DFT results

Crystal	Space group	Case	Method	Result
HfGe₂	Cmcm	-	rev-vdW-DF2	electronic DOS in a window of about ±0.2 eV centered on the Fermi energy 0.262 states/eV per atom
SrAgPt₂Sn	I4̄m2	at the lattice parameters of SrMgPt₂Sn	r²SCAN	electronic DOS in a window of about ±0.2 eV centered on the Fermi energy 0.469 states/eV per atom; Drude ħω_p (rms average over x, y and z) 5.146 eV; bare in-plane plasma frequency ω_p,ab 5.274 eV; Drude ħω_p (c-axis component) 4.879 eV; directionally averaged resistivity–mean free path product 13.75 10⁻¹⁶ Ω m²; in-plane ρλ product 13.04 10⁻¹⁶ Ω m²